{"formula": "Hf₂MoTl", "sg": "P4/mmm, No. 123", "xc": "DFT-r2SCAN", "volume [Å3/atom]": 20.2}